Compound, Symmetry, Case, Functional, Remark, Result
HfSi4Ge5, I-4m2, -, GGA-PBEsol, -, density of electronic states g(E) within roughly 0.2 eV on either side of the Fermi level 0.238 states/eV per atom
PtCu3, C2/m, +2.25% shear strain between [100] and [010], GGA-PBE, -, density of electronic states g(E) within roughly 0.2 eV on either side of the Fermi level 0.367 states/eV per atom; mean Fermi speed 6.659 10⁵ m/s
B2 AlRh, -, -, GGA-PBEsol, doubtful, density of electronic states g(E) within roughly 0.2 eV on either side of the Fermi level 0.276 states/eV per atom; mean Fermi speed 5.634 10⁵ m/s
BaSiCO, P3m1, on the lattice of EuSiCO, LDA, -, density of electronic states g(E) within roughly 0.2 eV on either side of the Fermi level 0.915 states/eV per atom
TiWN2, "R-3m, rhombohedral", at 6 GPa, r²SCAN, -, density of electronic states g(E) within roughly 0.2 eV on either side of the Fermi level 0.490 states/eV per atom; mean Fermi speed 6.133 10⁵ m/s
Ta2MoSi6, "C222, orthorhombic", -, GGA-PBE, -, density of electronic states g(E) within roughly 0.2 eV on either side of the Fermi level 0.315 states/eV per atom
Ti9Nb, "P-6m2, hexagonal", at 10 GPa, r²SCAN, -, density of electronic states g(E) within roughly 0.2 eV on either side of the Fermi level 1.008 states/eV per atom
ZrWMo2N4, "P-3m1, trigonal", -1.2% (0001) biaxial strain, GGA-PBE, -, density of electronic states g(E) within roughly 0.2 eV on either side of the Fermi level 0.377 states/eV per atom; E(ε) − E(0) 6.491 meV per atom; average in-plane stress (tensile positive) -7.843 GPa
Hf2NP, "R-3m, rhombohedral", -, GGA-PBE, -, density of electronic states g(E) within roughly 0.2 eV on either side of the Fermi level 0.228 states/eV per atom; mean Fermi speed 4.122 10⁵ m/s
WTaSi2, "Pmc21, orthorhombic", -, LDA, -, density of electronic states g(E) within roughly 0.2 eV on either side of the Fermi level 0.616 states/eV per atom
CuZr, "Cm, monoclinic", +1.2% (100) biaxial strain, GGA-PBEsol, -, density of electronic states g(E) within roughly 0.2 eV on either side of the Fermi level 0.994 states/eV per atom; E(ε) − E(0) 1.401 meV per atom; average in-plane stress (tensile positive) 1.186 GPa
Ta3TiC4, "Pmmm, orthorhombic", [010] axis strained uniaxially by +3%, LAK, "doubtful: the k-mesh, or the interpolation on it, may be too coarse", density of electronic states g(E) within roughly 0.2 eV on either side of the Fermi level 0.311 states/eV per atom